DFT results

Within r²SCAN+U, the (10-10) facet of hexagonal InFeO3 is found to have a VBM depth below vacuum of 5.79 eV.